formula  symmetry  system  theory  band gap of the bands used, in HSE06 with spin-orbit coupling [eV]
CsSn3BiSb2  No. 62  temperature: 900, bands: hse06, carriers: electrons, doping: 19  r2SCAN's bands fitted to HSE06's (with spin-orbit coupling)  0.69
zirconium diiodide  No. 31  temperature: 900, bands: hse06, carriers: holes, doping: 19  r2SCAN's bands fitted to HSE06's (with spin-orbit coupling)  0.70
Zn2Ga3RhO8  No. 166  temperature: 300, bands: hse06, carriers: electrons, doping: 19  r2SCAN's bands fitted to HSE06's (with spin-orbit coupling)  3.45
Ag2HgP8  No. 14  temperature: 300, bands: hse06, carriers: holes, doping: 19  r2SCAN's bands fitted to HSE06's (with spin-orbit coupling)  1.35
cubic hafnium(IV) nitride  No. 220  -  r2SCAN's bands fitted to HSE06's (with spin-orbit coupling)  1.83
chalcopyrite CuBTe2  -  temperature: 900, bands: hse06, carriers: electrons, doping: 19  r2SCAN's bands fitted to HSE06's (with spin-orbit coupling)  1.61
InSbSe  Pnma  temperature: 600, bands: hse06, carriers: electrons, doping: 19  r2SCAN's bands fitted to HSE06's (with spin-orbit coupling)  1.39
ZrAuGa  No. 216  temperature: 900, bands: hse06, carriers: holes, doping: 19  r2SCAN's bands fitted to HSE06's (with spin-orbit coupling)  0.79
ZnSb2  No. 92  temperature: 600, bands: hse06, carriers: electrons, doping: 19  r2SCAN's bands fitted to HSE06's (with spin-orbit coupling)  1.21
Tl2In2Ga2Te9  No. 81  temperature: 600, bands: hse06, carriers: electrons, doping: 19  r2SCAN's bands fitted to HSE06's (with spin-orbit coupling)  1.21
CdSiSb2  I-42d  temperature: 600, bands: hse06, carriers: electrons, doping: 19  r2SCAN's bands fitted to HSE06's (with spin-orbit coupling)  0.77
BaAu2SnS4  No. 23  -  r2SCAN's bands fitted to HSE06's (with spin-orbit coupling)  1.46